First-principles data

gas-phase reaction ZnMe(SiH3) → ZnMe + SiH3; a collision-limit estimate on ωB97M(2)//PBE0-D3(BJ) (remark: not checked against measurements); log10 of the upper limit to the high-pressure-limit rate constant (s⁻¹) at 200 °C -15.0; log10 of the upper limit to the high-pressure-limit rate constant (s⁻¹) at 300 °C -9.3; log10 of the upper limit to the high-pressure-limit rate constant (s⁻¹) at 400 °C -5.4
gas-phase reaction ZnCl(OPh) → ZnCl + OPh; a collision-limit estimate on r²SCAN-D4//PBE0-D3(BJ) (remark: not checked against measurements); log10 of the upper limit to the high-pressure-limit rate constant (s⁻¹) at 200 °C -11.4; log10 of the upper limit to the high-pressure-limit rate constant (s⁻¹) at 300 °C -6.2; log10 of the upper limit to the high-pressure-limit rate constant (s⁻¹) at 400 °C -2.5
gas-phase reaction [GaHCl2]2 → 2 GaHCl2; a collision-limit estimate on ωB97M(2)//PBE0-D3(BJ) (remark: not checked against measurements); log10 of the upper limit to the high-pressure-limit rate constant (s⁻¹) at 200 °C 7.5; log10 of the upper limit to the high-pressure-limit rate constant (s⁻¹) at 300 °C 9.4; log10 of the upper limit to the high-pressure-limit rate constant (s⁻¹) at 400 °C 10.7
the gas-phase reaction ZnHI → ZnH + I; a collision-limit estimate on ωB97M(2)//PBE0-D3(BJ) (remark: not checked against measurements); log10 of the upper limit to the high-pressure-limit rate constant (s⁻¹) at 200 °C -21.2; log10 of the upper limit to the high-pressure-limit rate constant (s⁻¹) at 300 °C -14.7; log10 of the upper limit to the high-pressure-limit rate constant (s⁻¹) at 400 °C -10.2
gas-phase reaction MnCp(CO)2(NMe3) → MnCp(CO)2 + NMe3; a collision-limit estimate on PBE0-D3(BJ) (remark: not checked against measurements; a ground state's spin is unsure); log10 of the upper limit to the high-pressure-limit rate constant (s⁻¹) at 200 °C 10.2; log10 of the upper limit to the high-pressure-limit rate constant (s⁻¹) at 300 °C 12.0
gas-phase reaction Sn(nBu)Cl3 → SnCl3 + nBu; a collision-limit estimate on ωB97M(2)//PBE0-D3(BJ) (remark: not checked against measurements); log10 of the upper limit to the high-pressure-limit rate constant (s⁻¹) at 200 °C -11.7; log10 of the upper limit to the high-pressure-limit rate constant (s⁻¹) at 300 °C -6.2; log10 of the upper limit to the high-pressure-limit rate constant (s⁻¹) at 400 °C -2.2
gas-phase reaction [AlCl2(SMe)]2 → 2 AlCl2(SMe); a collision-limit estimate on CCSD(T)//PBE0-D3(BJ) (remark: not checked against measurements); log10 of the upper limit to the high-pressure-limit rate constant (s⁻¹) at 200 °C -2.2; log10 of the upper limit to the high-pressure-limit rate constant (s⁻¹) at 300 °C 1.6; log10 of the upper limit to the high-pressure-limit rate constant (s⁻¹) at 400 °C 4.2
gas-phase reaction Fe(acac)3 → Fe(acac)2 + acac, acac: acetylacetonato; a collision-limit estimate on ωB97M-V//PBE0-D3(BJ) (remark: not checked against measurements; a ground state's spin is unsure); log10 of the upper limit to the high-pressure-limit rate constant (s⁻¹) at 200 °C -2.1; log10 of the upper limit to the high-pressure-limit rate constant (s⁻¹) at 300 °C 1.8; log10 of the upper limit to the high-pressure-limit rate constant (s⁻¹) at 400 °C 4.6